Calculated properties

Br4KPdRb (space group Pmmm), neutral K antisite on the Rb site, 28-atom cell, from the pure elements; HSE06 hybrid DFT (remark: doubtful: it includes the strain energy of another functional's geometry); E_form: 0.04 eV
LaPdNiSb2(100) surface (space group #129), film 9.1 angstroms in thickness; BEEF-vdW (remark: doubtful: it includes the strain energy of another functional's geometry); surface energy σ: 0.82 J/m^2
CaMg2Zn9 (space group C2/m); r2SCAN meta-GGA; a-axis lattice constant: 9.066 Å; lattice parameter b: 5.216 Å; c-axis length: 8.874 Å
CuIn4(001) surface (space group #125), film 5.8 angstroms in thickness; DFT (PBEsol); mean nearest-neighbour distance: 2.728 Å; vertical distance between the film's topmost and bottommost nuclei: 2.908 Å; shortest interatomic contact: 2.728 Å
ZrAuGa(11-20) surface (space group #186), film 8.7 angstroms in thickness; HSE06 hybrid DFT; workfunction: 4.53 eV
Hf4CN3(10-10) surface (space group #164), film 5.5 angstroms in thickness; HSE06 hybrid DFT (remark: doubtful: it includes the strain energy of another functional's geometry); surface energy σ: 2.41 J/m^2
ordered Rb0.5K0.5AgTe (space group #164); MACE-MPA-0 (machine-learned potential); bulk modulus B: 21 GPa
SrAg2GeS4 (space group #23); r2SCAN meta-GGA; computed band-gap energy: 0.84 eV [observed: SrAg2GeS4 (tetragonal): band gap 1.73 eV]